* Ga2O3 (amorphous), O atom (neighbours Ga at 1.85 Å (which has 4 O), Ga at 1.88 Å (4 O), Ga at 1.92 Å (4 O); 2.38 Å from the defect) at an O vacancy (charge +2; the missing O was bonded to 3 Ga; nearest metals Ga at 2.4 Å, Ga at 2.4 Å, Ga at 3.0 Å, Ga at 3.2 Å and Ga at 3.5 Å): r2SCAN with half a core hole (remark: such values missed their lab check; a learned potential made the glass; includes a lasting rearrangement of the glass) O K-edge XAS onset shift vs. the same atom in the defect-free structure 0.01 eV, change in oxygen K-edge X-ray absorption centroid energy from that of the same atom without the defect -0.47 eV
* InGaZnO4 (amorphous), O atom (neighbours Ga at 1.89 Å (which has 4 O), Ga at 1.91 Å (4 O), Zn at 2.08 Å (4 O), Zn at 2.14 Å (4 O); 2.8 Å from the defect) at an O vacancy (charge 0; the missing O was bonded to 2 Ga and 1 Zn; nearest metals Ga at 1.3 Å, Zn at 1.9 Å, Ga at 2.5 Å, Ga at 3.1 Å and Zn at 3.4 Å): LAK with a full core hole on r2SCAN geometries (remark: such values missed their lab check; a learned potential made the glass) O K-edge XAS onset shift vs. the same atom in the defect-free structure 0.03 eV, change in oxygen K-edge X-ray absorption centroid energy from that of the same atom without the defect -0.19 eV
* amorphous InGaZnO_x (In/Ga/Zn molar ratio 1/3/6), O atom (neighbours Zn at 1.91 Å (which has 3 O), Zn at 1.96 Å (5 O), In at 2.08 Å (4 O); 2.77 Å from the defect) at an O vacancy (charge 0; the missing O was bonded to 1 In, 1 Ga and 2 Zn; nearest metals Ga at 1.7 Å, Zn at 1.7 Å, Zn at 1.9 Å, In at 2.8 Å and Ga at 3.5 Å): LAK with a full core hole on r2SCAN geometries (remark: such values missed their lab check; a learned potential made the glass) O K-edge XAS onset shift vs. the same atom in the defect-free structure -0.38 eV, change in oxygen K-edge X-ray absorption centroid energy from that of the same atom without the defect 0.26 eV
* amorphous InGaZnO_x (In/Ga/Zn molar ratio 5/1/6), O atom (neighbours In at 2.07 Å (which has 5 O), In at 2.07 Å (5 O), In at 2.12 Å (5 O); 2.74 Å from the defect) at an O vacancy (charge +2; the missing O was bonded to 1 In, 1 Ga and 1 Zn; nearest metals Zn at 2.4 Å, Ga at 2.7 Å, In at 2.8 Å, Zn at 3.2 Å and Zn at 3.3 Å): r2SCAN with a full core hole (remark: such values missed their lab check; a learned potential made the glass) O K-edge XAS onset shift vs. the same atom in the defect-free structure -0.16 eV, change in oxygen K-edge X-ray absorption centroid energy from that of the same atom without the defect 0.17 eV